[r2SCAN+rVV10] tetragonal P4mm BaTiO3 (001) grown on a SrO-terminated SrRuO3(001) bottom electrode and capped with an Al(001) top electrode, in short circuit, 17 cation planes thick, ending in TiO2, cubic perovskite SrRuO3 and fcc Al strained to fit the film, abrupt single-domain model, polarized away from the top interface, at the interface that the polarization points away from (remark: not checked against measurements; an electrode reconstructed): areal density of O(film)–Al(electrode) contacts = 12.7 per nm², minimum distance between O in the film and Al in the electrode = 1.87 Å, mean interfacial bond length between film O and electrode Al = 1.87 Å, areal density of Ti(film)–Al(electrode) contacts = 25.4 per nm², minimum distance between Ti in the film and Al in the electrode = 2.91 Å, mean interfacial bond length between film Ti and electrode Al = 2.91 Å